DFT results

* m-ZrO2, chlorine substituting for oxygen next to lanthanum substituting for zirconium (ClO–LaZr), charge +1, spin 1/2, on the O site with 3 Zr at a mean 2.09 Å, about C1 symmetry, nucleus: Zr with 6 O at 2.04 to 2.23 Å and 1 Cl at 2.60 Å, 4.94 Å from the atom with the most spin: DD-PBE0 on HSE06 geometries (remark: this charge is never the stable one) quadrupolar coupling constant of ⁹¹Zr -45.6 MHz, ∫(ρ↑ − ρ↓) dV over the atom's Voronoi cell 0.016 electrons